Computed values

Crystal & Space group & Case & Theory & Remark & Result \\
\hline
AgCu$_{2}$Sn & Pmn2$_{1}$ & (100) surface, slab thickness = 6.7 Å & DFT-PBEsol & - & density of states within about 0.2 eV of the Fermi energy 0.379 states/eV per atom \\
K$_{2}$Au$_{3}$ & - & (100)-oriented film, approximately 7 Å thick, with Ni on the outermost Au sites & DFT-PBEsol & doubtful & density of states within about 0.2 eV of the Fermi energy 1.353 states/eV per atom \\
Pt$_{2}$Sn$_{3}$ & P6$_{3}$/mmc & (0001) surface, slab thickness = 19.5 Å & DFT-r2SCAN & - & density of states within about 0.2 eV of the Fermi energy 0.381 states/eV per atom \\
CoCuAl2 & Pmn21 & (100) surface, 4.1 Å film & DFT-PBEsol & - & density of states within about 0.2 eV of the Fermi energy 0.629 states/eV per atom \\
InGaNSb & R3m & - & DFT-PBEsol & - & density of states within about 0.2 eV of the Fermi energy 0.240 states/eV per atom \\
tungsten silicide & - & (101)-oriented film, approximately 9 Å thick & DFT-PBE & - & density of states within about 0.2 eV of the Fermi energy 0.441 states/eV per atom \\
LuZrSb & I4/mmm & (100) surface, 6.4 Å film & DFT-PBE & - & density of states within about 0.2 eV of the Fermi energy 1.215 states/eV per atom \\
titanium monosilicide & Cmmm & - & DFT-PBE & - & density of states within about 0.2 eV of the Fermi energy 0.539 states/eV per atom; Fermi-surface average of v$_{F}$ 4.426 10⁵ m/s \\
MgCuAl$_{2}$ & - & (001)-oriented film, approximately 11 Å thick, with Ga on the outermost Al sites & DFT-PBEsol & doubtful & density of states within about 0.2 eV of the Fermi energy 0.489 states/eV per atom \\
TaW & Cmmm & (100) surface, slab thickness = 4.8 Å & DFT-PBEsol & - & density of states within about 0.2 eV of the Fermi energy 1.404 states/eV per atom \\
InGaSbBi & R3m & - & DFT-PBEsol & - & density of states within about 0.2 eV of the Fermi energy 0.102 states/eV per atom \\
PdInSn & P3m1 & (11-20) surface, 8.6 Å film & DFT-r2SCAN & doubtful & density of states within about 0.2 eV of the Fermi energy 0.435 states/eV per atom \\
W$_{3}$Ge$_{2}$Si$_{4}$ & Fmm2 & - & DFT-PBEsol & - & density of states within about 0.2 eV of the Fermi energy 0.148 states/eV per atom \\
Cu3Se2 & P-421m & - & vdW-DF2 & - & density of states within about 0.2 eV of the Fermi energy 0.828 states/eV per atom \\
white tin (elemental tin) & - & - & DFT-PBE & - & density of states within about 0.2 eV of the Fermi energy 0.502 states/eV per atom; Fermi-surface average of v$_{F}$ 12.38 10⁵ m/s \\
TiSi2-type titanium digermanide & - & (100) surface, slab thickness = 6.2 Å & DFT-PBE & - & density of states within about 0.2 eV of the Fermi energy 0.934 states/eV per atom \\